{"compound": "LiAgSO4", "space_group": "I-4", "method": "MACE-MPA-0 (machine-learned potential)", "shear modulus (Hill average) [GPa]": 10.43, "Young's modulus (Hill average) [GPa]": 28.81, "elastic constant C11 [GPa]": 55.52, "elastic constant C12 [GPa]": 31.41, "elastic constant C13 [GPa]": 34.77, "elastic constant C33 [GPa]": 48.73}
{"compound": "CdMnSe2", "space_group": "Cm", "system": "under biaxial strain of +0.8% in the (001) plane", "method": "PBE0", "magnetic moment [μB per atom]": 0.0}
{"compound": "BaCO3", "space_group": "Pmmn", "method": "r²SCAN", "calculated smallest direct gap [eV]": 5.287}
{"compound": "NbIr3", "space_group": "Pm-3m", "method": "r²SCAN", "elastic constant C44 [GPa]": 263.6, "Poisson's ratio (Hill average)": 0.234, "longitudinal speed of sound in a polycrystal [km/s]": 5.798, "transverse speed of sound in a polycrystal [km/s]": 3.416, "elastic Debye temperature [K]": 458.8}